Computed values

compound; case; method; remark; NQCC C_Q for ¹⁷O [MHz]
amorphous InGaZnO4 (cooled at 3 K/ps); "O atom (bonded to 1 In and 2 Ga; 2.60 Å from the defect) at interstitial H (charge -1; as H on metal; nearest metals In at 1.8 Å, Ga at 2.1 Å, Ga at 2.6 Å, Ga at 2.8 Å and Ga at 2.8 Å)"; HSE06 on r2SCAN geometries; "such values missed their lab check; a learned potential made the glass; usually not the lowest form at this charge; includes a lasting rearrangement of the glass"; -4.11
amorphous In-Ga-Zn-O (In:Ga:Zn = 2:1:2); "O atom (bonded to 3 In and 1 Ga; to 3 In without the defect; 3.12 Å from the defect) at an O vacancy holding one H (charge -1; as H on metal; the missing O was bonded to 3 In and 1 Ga; nearest metals Ga at 1.6 Å, In at 2.2 Å, In at 2.4 Å, In at 2.5 Å and Ga at 3.4 Å)"; HSE06 on r2SCAN geometries; "such values missed their lab check; a learned potential made the glass; it may ionize in a larger cell; metals trap two of the electrons, and in HSE06 such forms are almost never as stable as charge +1; includes a lasting rearrangement of the glass"; 3.84
amorphous In-Ga-Zn-O (In:Ga:Zn = 3:1:2); O atom (bonded to 1 In and 3 Zn at 1.99 to 2.11 Å), defect-free, quenched sample 4; HSE06 on r2SCAN geometries; "such values missed their lab check; a learned potential made the glass"; -2.75
a-In-Zn-O (cation ratio In:Zn = 1:3); "O atom (bonded to 1 In and 3 Zn; 3.27 Å from the defect) at an O vacancy holding one H (charge -1; as H on metal; the missing O was bonded to 1 In and 3 Zn; nearest metals Zn at 1.5 Å, Zn at 2.0 Å, Zn at 2.1 Å, In at 2.1 Å and In at 3.5 Å)"; HSE06 on r2SCAN geometries; "such values missed their lab check; a learned potential made the glass; it may ionize in a larger cell; metals trap two of the electrons, and in HSE06 such forms are almost never as stable as charge +1"; 3.02